Computed values

trigonal cesium zinc bismuth fluoride CsZnBiF6 in P312 (-0.5% (10-10) biaxial strain) was studied in DFT (PBEsol), where its E_strain equals 0.086 meV per atom and its mean biaxial stress (tension positive) equals -0.132 GPa.
orthorhombic MgZr3Pt2AuAl2 in Amm2 was studied in PET-OMat-S (machine-learned potential), where its G_Hill equals 46.73 GPa, its Young's modulus (Voigt–Reuss–Hill average) equals 125.2 GPa, its ν_VRH equals 0.339, its polycrystalline longitudinal sound velocity equals 4.544 km s⁻¹, its transverse elastic wave velocity in the polycrystal equals 2.241 km s⁻¹ and its Debye temperature from elastic constants equals 282.6 K.
Within SG4, SrThCl6 in R-3 is found to have an enthalpy of formation of -2.2 eV/atom.
Within DFT (PBEsol), CoPdNi2In in P3m1 is found to have a bulk elastic modulus of 152 GPa.
monoclinic sodium lithium tin oxide Na2Li2SnO4 in C2/m (+1.5% [100] uniaxial strain) was studied in DFT (PBEsol), where its εs equals 8.
Y4Hf3ZrAs4 in C2/m was studied in MS-PBEl, where its calculated band gap Eg equals 0.0 eV.
Mg2Cd2Se3S in P1 was studied in r2SCAN meta-GGA (remark: doubtful: two programs disagree under PBEsol), where its volume equals 25 Å3/atom.
orthorhombic strontium magnesium zinc hydride SrMgZn2H8 in Cmmm was studied in DFT (PBEsol), where its largest normal-mode wavenumber at the simulation cell's Brillouin-zone center equals 1665 1/cm.
Within SG4, orthorhombic Cu-Sn-Rh compound Cu9SnRh2 in Immm is found to have a volume of 13 Å3/atom.
tetragonal Pd-Au-Ag-In compound PdAuAgIn in I-4m2 was studied in PET-OMat-S (machine-learned potential), where its G_Hill equals 22.95 GPa, its Young's modulus (Voigt–Reuss–Hill average) equals 64.38 GPa, its elastic constant C11 equals 126.9 GPa, its elastic constant C12 equals 96.16 GPa, its elastic constant C13 equals 104.7 GPa and its elastic constant C33 equals 126.9 GPa.
trigonal francium cesium silver telluride FrCsAg2Te2 in P-3m1 was studied in r2SCANh, where its calculated minimum vertical band gap equals 1.402 eV.
Within r2SCAN meta-GGA, triclinic Be2Ge2PBi2As in P1 is found to have a largest normal-mode wavenumber at the simulation cell's Brillouin-zone center of 576.8 1/cm and an excess enthalpy over a mechanical mixture of C2 Be2Ge2PAs3 and C2 Be2Ge2PBi3 of 12.49 meV per atom.
tetragonal barium scandium tantalum oxide Ba2ScTaO6 in P4/mmm was studied in r2SCAN+D3(BJ)-ATM (remark: doubtful), where its orientationally averaged effective hole mass (harmonic average) equals 0.838 mₑ.
Within DFT (PBEsol), triclinic Cd3As2O8 in P-1 is found to have a calculated band gap Eg of 1.6 eV.
Within r2SCAN+rVV10, MgGeSbAsO8 in Cm (remark: doubtful) is found to have an orientationally averaged effective hole mass (harmonic average) of 1.627 mₑ.
tetragonal cadmium zinc selenide Cd2Zn3Se5 in I-4m2 was studied in DFT (PBEsol), where its calculated minimum vertical band gap equals 0.806 eV.
rhombohedral cadmium mercury sulfide CdHgS2 in R3m was studied in PET-MAD-S 1.6 (machine-learned potential), where its volume equals 26 Å3/atom.
Within DFT (PBEsol), monoclinic Zr-W compound Zr5W in C2/m (remark: without LO-TO splitting) is found to have a top zone-centre optical mode of 198 1/cm.
orthorhombic magnesium zinc yttrium silicide MgZn3Y2Si4 in Fmmm was studied in HSE06 hybrid DFT (remark: doubtful: the cell and its end members may not have kept one structure), where its excess enthalpy over a mechanical mixture of P4/mmm Mg2YSi2 and P4/mmm Zn2YSi2 equals 0.066 meV per atom.
tetragonal strontium bismuth bromide Sr2BiBr2 in I4/mmm was studied in DFT (PBEsol) (remark: without LO-TO splitting), where its top zone-centre optical mode equals 173 1/cm.
Within DFT (PBEsol), rhombohedral calcium gold arsenide Ca2AuAs in R3m is found to have a volume of 27 Å3/atom.
orthorhombic scandium(III) sulfide in Immm was studied in DFT (PBEsol), where its Debye temperature from elastic constants equals 434.2 K.
tetragonal TiSi4C5 in I-4m2 was studied in DFT (PBEsol), where its bulk elastic modulus equals 208 GPa.
NbVInC in P-3m1 was studied in MS-PBEl (remark: doubtful: it includes the strain energy of another functional's geometry), where its enthalpy of formation equals -0.4 eV/atom.
Within DFT (PBEsol), orthorhombic strontium copper hydride SrCuH3 in Cmc21 (at 2.5 GPa) (remark: without LO-TO splitting) is found to have a top zone-centre optical mode of 1588 1/cm.
trigonal GaAlNP in P3m1 (-2.25% strain along [11-20], no Poisson relaxation) was studied in DFT (PBEsol), where its lowest optical-branch frequency at the BZ center (negative for an imaginary mode) equals 62.81 1/cm.
trigonal cadmium mercury zinc selenide CdHgZn6Se8 in P3m1 (in the CdHgZn6S8 lattice) was studied in r2SCAN meta-GGA, where its calculated minimum vertical band gap equals 1.055 eV.
Within BEEF-vdW, tetragonal Ca-Au-Sn compound Ca3AuSn2 in P4/mmm is found to have an average DOS within approximately ±0.2 eV of the Fermi level of 0.484 states/eV per atom.
Within r2SCAN meta-GGA, orthorhombic yttrium iridium silicide Y2IrSi in Amm2 is found to have an e-ph coupling constant of 0.553 and a mean free path le of conduction electrons at 300 K of 3.547 nm.
Within DFT (PBEsol), monoclinic K2ScSbTeS3 in Pm is found to have a volume of 26 Å3/atom.
orthorhombic aluminium monoxide in Imm2 (in the GaO lattice) was studied in DFT (PBEsol) (remark: without LO-TO splitting), where its top zone-centre optical mode equals 631 1/cm.
tetragonal Ru-Ir compound RuIr3 in I4/mmm was studied in r2SCAN meta-GGA, where its phonon-limited in-plane resistivity ρab at 300 K equals 5.778 μΩ cm, its c-axis resistivity due to electron-phonon scattering at 300 K equals 6.013 μΩ cm, its e-ph coupling constant equals 0.472 and its mean free path le of conduction electrons at 300 K equals 7.380 nm.